V_{Si}-N_{C} in 3C-carborundum (3C polytype, charge -1, spin 1, about C3v symmetry, nucleus: Si with 4 C at 1.87 to 1.89 Å, 4.64 Å from the atom with the most spin, mean of 3 alike) was studied in HSE06 hybrid DFT, where its net unpaired spin inside the atomic Voronoi polyhedron equals 0.003 electrons, its p contribution to the site's PAW-sphere spin magnetisation equals 0.002 electrons and its d-orbital spin population in the atom's PAW sphere equals 0.001 electrons.
N_{O}-Al_{Hf} in ferroelectric orthorhombic hafnium dioxide (charge +1, spin 1/2, on the O site with 3 Hf at a mean 2.10 Å, about C1 symmetry, nucleus: Hf with 7 O at 2.05 to 2.27 Å, 3.06 Å from the atom with the most spin) was studied in HSE06 hybrid DFT (remark: the electron may be partly the host's own), where its net unpaired spin inside the atomic Voronoi polyhedron equals 0.008 electrons, its integrated s spin density inside the atomic PAW sphere equals 0.001 electrons, its p contribution to the site's PAW-sphere spin magnetisation equals 0.001 electrons and its d-orbital spin population in the atom's PAW sphere equals 0.006 electrons.